1. Na3AgIn2 (#227): rev-vdW-DF2 density of states within about 0.4 eV of the Fermi level 0.343 states/eV per atom